{"formula": "La4RuPt", "sg": "C2/c", "xc": "DFT (r2SCAN)", "La 5d PDOS per atom integrated over occupied states": 2.1, "band center ε_5d − E_F of occupied La states [eV]": -1.82, "La 4f PDOS per atom integrated over occupied states": 0.2, "band center ε_4f − E_F of occupied La states [eV]": -1.95, "Ru 4d PDOS per atom integrated over occupied states": 7.3, "band center ε_4d − E_F of occupied Ru states [eV]": -2.18}
{"formula": "Ba2Zn3Ga2", "sg": "C2/m", "xc": "DFT (r2SCAN)", "Ba 5p PDOS per atom integrated over occupied states": 6.0, "band center ε_5p − E_F of occupied Ba states [eV]": -13.89, "Zn 3d PDOS per atom integrated over occupied states": 10, "band center ε_3d − E_F of occupied Zn states [eV]": -7.45, "Ga 4s PDOS per atom integrated over occupied states": 1.6, "band center ε_4s − E_F of occupied Ga states [eV]": -5.86}
{"formula": "C3H5N7O5", "sg": "P21", "xc": "r²SCAN+rVV10", "N 2p PDOS per atom integrated over occupied states": 3.0, "nitrogen 2p band centre (filled states only, valence band top at zero) [eV]": -5.04}
{"formula": "KCuFeS2", "sg": "I-4m2", "xc": "hybrid DFT (HSE06)", "calculated energy gap [eV]": 2.2}